Simulation summary

Within HISS, a nearest-neighbor Cl_C–C_i pair in 4H-silicon carbide (P6_3mc) (at a hexagonal (h) C lattice site, total spin moment 0 μB in the +1 charge state and 1 μB in the 0 charge state, a metastable rather than ground state in the +1 charge state) (remark: it has rearranged away from the named sites; from an extrapolated curve; such barriers missed their lab check, and real ones can be far lower) is found to have an Eb,n (classical, CC diagram, q = +1 before capture) of 0.09 eV.